Ti2RuZn (P4/mmm, tetragonal), +1% uniaxial strain parallel to [001] by r2SCAN => mean ε_trans -0.306 %
Ca2ZnGa (Fm-3m, cubic) by PET-OMat-S (machine-learned potential) => formation enthalpy -0.36 eV per atom
Sn3Si2Ge2C3 (Cm, monoclinic) by HSE06 => D(E) averaged from about 0.4 eV below to about 0.4 eV above E_F 0.143 states/eV per atom
2H-VS2 (P63/mmc) by LDA (remark: doubtful) => lowest zone-center optical phonon frequency (negative if imaginary) 26.37 cm-1